Simulation summary

Cu3HfO5 [No. 2]
functional: r2SCAN meta-GGA
computed min. direct gap: 0.91 eV